Simulation summary

r2SCAN+rVV10 gives Ti$_{4}$MnRh$_{3}$ (1 1 0) [P4/mmm, No. 123] (8.4-Å-thick slab) a surface energy of 2.50 J/m². r²SCAN predicts that C$_\text{N}$ (next to 1 Al and 3 Ga) in ordered Ga$_{0.75}$Al$_{0.25}$N [Pmm2, No. 25] (site fraction 1/16) has an energy of substitution of 4.01 eV. HSEsol predicts that NaICl$_{2}$ (10$\bar{1}$0) [P6$_{3}$/mmc, No. 194] (15.2-Å-thick slab) has an ionization potential of 6.84 eV. GGA-PBEsol predicts that a (010) thin film of VHf$_{3}$NbC$_{5}$ (roughly 9 angstroms thick, using the ordered phase's crystallographic axes, outermost niobium atoms replaced by tungsten) has an average nearest-neighbor distance of 2.156 angstrom, an out-of-plane distance between the outermost atoms of 6.880 angstrom and a distance from a substituted site to the nearest host atom in the film of 1.995 angstrom.